compound; space group; case; functional; result
InAl2GaBAs5; Cm; +1% (001) biaxial strain; hybrid DFT (HSE06); "largest Al–ligand distance in the first coordination shell 2.497 angstrom; ε_⊥ (normal to the (001) plane) -0.790 %"
Na3TeF; Pm-3m; uniaxially strained by +3.6% along [111]; DFT (r2SCAN); cell volume per atom 20.8 Å³ per atom
AgPN2; I-42d; P = 16 GPa; DFT (r2SCAN); "lattice constant a 4.759 angstrom; c-axis lattice parameter 7.272 angstrom; D_calc 6.729 g cm⁻³; mean NN distance 1.792 angstrom; shortest bond length from N to its first coordination sphere 1.617 angstrom; largest N–ligand distance in the first coordination shell 1.617 angstrom"
Y3Sc2GaN6; P3m1; -; PET-OMat-S (machine-learned potential); ΔH_f -1.49 eV/atom